ScAsTe(1 0 0) slab [P4/nmm], thickness t = 5.8 Å | DFT (PBEsol) | surface energy σ: 1.06 J/m^2
V2Ti2O7 [P-1], (010) surface, 15.0 Å film | DFT (r2SCAN) | surface energy σ: 1.12 J/m^2